Neutral V_Co (site 1 of 2) in IrRhCoAl3 (space group Pmm2) (48-atom simulation cell) was studied in N12, where its electronic density of states near the Fermi level (within about 0.4 eV) equals 0.327 states/eV per atom and its maximum spin magnetic moment on a single atom equals 0.005 μB.